Calculated properties

compound & space group & case & functional & remark & result \\
\hline
hcp Ru & P63/mmc, #194 & V_Ru-mediated Sn_Ru diffusion, path: the lowest for long-range travel & r²SCAN & a rival form or path lies close; the same calculation in PBEsol missed its lab check & ΔV_m (> 0 if the migration barrier rises under compression) 2.8 Å3; rate of change of the diffusion barrier with equibiaxial tensile strain in the (001) plane -72 meV/%; smallest signed change in migration barrier per unit tensile strain over all orientations, uniaxial stress along [100] -67 meV/%; largest (most positive) strain coefficient of the migration energy among orientations, under uniaxial tension along [100] 54 meV/% \\
adsorbate-free Mo(110) & - & C atom (bonded to 3 H and C) of intact adsorbed EtCOOH, coverage 0.89 per nm² & r2SCAN+rVV10 & - & shortest C–H bond 1.09 Å; C-H bond length (max) 1.10 Å; length of the C–C bond 1.52 Å; height h above the top non-H atom of the adsorbate-free slab 3.4 Å \\
(Sc, Nb) co-doped SrTiO3 perovskite (1 Sc and 1 Nb on Ti sites per 4 f.u.) & - & lowest arrangement found, stress-free, space group P1 & r2SCAN+rVV10 & not checked against measurements & average Nb–ligand bond length 1.977 Å; shortest Nb bond length 1.957 Å; effective coordination number (ECoN) of Nb 6; largest deviation of Nb from its ideal lattice site 0.02 Å; largest deviation of O from its ideal lattice site 0.45 Å \\
m-HfO2 & - & Fe-on-Hf substitution, charge +2, spin 3, about C1 symmetry, nucleus: O with 1 Fe at 1.80 Å and 2 Hf at 2.16 to 2.18 Å, 1.8 Å from the atom with the most spin & HSE & a lower, rearranged state exists & isotropic ¹⁷O hyperfine constant A_iso -5.16 MHz; anisotropic ¹⁷O hyperfine coupling constant b (A∥ = a + 2b) -3.51 MHz; ¹⁷O quadrupole coupling constant -5.10 MHz; electric field gradient asymmetry parameter 0.23; spin density integrated over the atom's Voronoi cell 0.131 electrons; s contribution to the site's PAW-sphere spin magnetisation 0.004 electrons \\
CuZn & Pm-3m & antiphase boundary on (110), with a shift of 1/2[1-11] & PBEsol on r2SCAN geometries & the same calculation in r2SCAN missed its lab check & fault energy per unit area 95.8 mJ/m² \\
Si(111) whose top-layer Si atoms each carry one F & - & etch step (*Si)2SiF2 → the surface without it + SiF2(g) (SiF2 leaving; once the site has reacted with 1 F2), 1.15 nm² cell & RPBE//r2SCAN+rVV10 & r2SCAN+rVV10 missed its lab check on desorption; an adsorbed atom starts beneath the surface; other bonds change too & overall reaction energy to the desorbed products 1.32 eV; energy change on desorption of the gaseous product -0.29 eV \\
adsorbed Ta(CH3)2Cl2 on ε-TaN(10-11) (N termination) & - & - & RPBE//rev-vdW-DF2 & the same calculation in rev-vdW-DF2 missed its lab check; some starts fell apart, so it may be short-lived & formation energy referenced to solid Ta and gas-phase CH4, HCl and H2 -1.55 eV \\
NH3 adsorbed on Cu(111) & - & 0.9 nm² cell & harmonic free energies on rev-vdW-DF2 & rough, and ignores reactions & coverage in equilibrium with 10 Pa of NH3 at 200 °C 0.0 per nm²; coverage in equilibrium with 10 Pa of NH3 at 300 °C 0.0 per nm²; coverage in equilibrium with 10 Pa of NH3 at 400 °C 0.0 per nm² \\
gaseous Sb(OH) & - & name: hydroxoantimony & binary-encounter-Bethe (BEB) theory on Hartree-Fock orbitals with an ωB97M-V threshold & not checked against measurements & maximum total electron-impact ionization cross section 6.39 Å²; incident electron energy at maximum ionization cross section 62 eV \\
gaseous GaMe2(OH) & - & name: hydroxodimethylgallium & r2SCAN-D4//ωB97X-D3(BJ) & not checked against measurements; the ion is at best metastable & electron affinity E(optimized neutral) − E(optimized anion) 0.03 eV; vertical detachment energy (VDE) of the anion 0.85 eV \\
non-crystalline SiO2 carrying 4.1 OH per nm² of surface & - & C atom (in a molecule with no bond to the surface; bonded to 3 C and Hf; one of 2 alike) of intact adsorbed Hf(MeCp)2Me(OMe), coverage 0.69 per nm² & HSE06 ΔSCF on r2SCAN+rVV10 geometries & not checked against measurements; one small patch, and a learned potential made the glass; the surface is metastable, as it has a lower form & core-level C 1s binding-energy shift (relative to C bonded to 3 C and Hf in gaseous Hf(MeCp)2Me(OMe)) 0.24 eV \\
amorphous In-Ga-Zn oxide (In:Ga:Zn = 1:4:1) & - & O vacancy (charge +1; the missing O was bonded to 1 In and 2 Ga; nearest metals In at 1.2 Å, Ga at 2.6 Å, Ga at 3.1 Å, Ga at 3.3 Å and Zn at 3.4 Å) & HSE & not checked against measurements; a learned potential made the glass & E(q) − [E(q+1) + E(q−1)]/2 (positive means charge state q is never stable) 0.80 eV \\